Sc18Cs2S21 (P-62m); r2SCAN; formation energy per atom -2.1 eV/atom
Zn2Pd2NiSr5 (Pnma); r2SCAN; formation energy per atom -0.3 eV/atom
Zn16GaGe15N32 (P1); r2SCAN; formation energy per atom -0.3 eV/atom
SmP3O9 (C2221); r²SCAN+rVV10; formation energy per atom -2.8 eV/atom
Sn3TiO8 (Cmmm); r2SCAN; formation energy per atom -2.2 eV/atom
alpha-cristobalite SiO2; r2SCAN; formation energy per atom -3.0 eV/atom [measured: formation enthalpy = -907.6 kJ/mol (α-cristobalite, 298.15 K)]
Cs2K2ZnAl3Si4 (Cmm2); r2SCAN; formation energy per atom -0.1 eV/atom
Nb2SnPbS4 (P3m1); r²SCAN+rVV10; formation energy per atom -1.0 eV/atom
Ga3Pt4K (P4/mmm); r²SCAN+rVV10; formation energy per atom -0.5 eV/atom
IrScBa2O3 (Cmcm); r2SCAN; formation energy per atom -2.6 eV/atom
Zr4Y3O12F (R3); HSE06; formation energy per atom -3.7 eV/atom
MgTh10BaP12 (P63/mmc); r2SCAN; formation energy per atom -1.6 eV/atom
full-Heusler Ga2IrLi; LDA; formation energy per atom -0.5 eV/atom
InGa3Te4 (P21/c); r²SCAN+rVV10; formation energy per atom -0.4 eV/atom
SnZn2O4 (P4122); HSE06; formation energy per atom -1.6 eV/atom
Zn31PbTe32 (Pm); r²SCAN+rVV10; formation energy per atom -0.5 eV/atom
HfNb3S6 (P6322); r2SCAN; formation energy per atom -1.4 eV/atom
Hf3Si2S (Pmmn); r2SCAN; formation energy per atom -1.1 eV/atom
AlSr3LiSb2Se2 (P21/c); r2SCAN; formation energy per atom -1.5 eV/atom
ReTa7Cs8Si8S40 (P1); HSEsol; formation energy per atom -1.1 eV/atom
GaI (Cmcm); HSE06+D3; formation energy per atom -0.3 eV/atom
Nb2Hf4Ba7O18N (I4/mmm); r2SCAN; formation energy per atom -3.4 eV/atom
CdZn2Sn3N6 (I-4); r²SCAN+rVV10; formation energy per atom -0.1 eV/atom
SrPtSn (P-62m); PBEsol; formation energy per atom -0.8 eV/atom
SrNi2Co2O8 (P-1), no spin; r²SCAN+U; formation energy per atom -1.4 eV/atom
SrCa2Ni3Ir3 (C2); r2SCAN; formation energy per atom -0.3 eV/atom
Sn2Sc8BaTe8 (Cmcm); r2SCAN; formation energy per atom -1.3 eV/atom
Al2IrSc (Cmcm); r2SCAN; formation energy per atom -0.9 eV/atom
Mg3V2O8 (R-3m); HSE06; formation energy per atom -2.7 eV/atom
PtSiS (P213); PBEsol; formation energy per atom -0.8 eV/atom
Li7Be4Mo9Si14N36 (Amm2); r²SCAN+rVV10; formation energy per atom -1.2 eV/atom
Zn2SnSiN4 (Pna21); r²SCAN+rVV10; formation energy per atom -0.6 eV/atom